DFT-r2SCAN predicts that Co3Ga2Ge2 in Immm has a ρ of 8.43 g/cm3, an energy relative to the most stable decomposition products of 57 meV atom⁻¹, a cohesive energy E_c of 4.04 eV per atom and an electronic DOS g(E_F) of 0.38 per eV per atom. DFT-r2SCAN gives CoLaGeN in P4/nmm a ρ of 7.45 g/cm3, an energy relative to the most stable decomposition products of -45 meV atom⁻¹, a cohesive energy E_c of 5.19 eV per atom and an electronic DOS g(E_F) of 0.42 per eV per atom.